{"formula": "cubic gallium antimonide (110)/tetragonal InGaAs2(112) [zincblende (110)], fit 2", "xc": "r2SCAN+rVV10", "remark": "not checked against measurements", "barrier height for holes going from the film to the substrate [eV]": 0.55, "barrier height for electrons going from the substrate to the film [eV]": 0.61}
{"formula": "tetragonal Si3Ge(112) [diamond structure (110)]/tetragonal HgCdTe2(100) [zincblende (110)]", "xc": "r2SCAN+rVV10 with HSE06 band edges", "barrier height for holes going from the film to the substrate [eV]": 0.16, "barrier height for electrons going from the substrate to the film [eV]": 0.55}